First-principles data

Formula, Space group, System, Theory, Remark, Highest optical phonon frequency at Γ [cm^-1]
MgVO3, "Cmcm, #63", "+1.6% biaxial strain in the (100) plane, other dimensions held", HISS, without LO-TO splitting, 1020
TiS, P63/mmc, +4.5% shear strain between [11-20] and [1-100], DFT-PBEsol, without LO-TO splitting, 362
Al4SbAs3, "P2_1, #4", -, DFT-HSE06, without LO-TO splitting, 355
Ta2RhRu, "P4/mmm, #123", -, DFT-HSE06, without LO-TO splitting, 175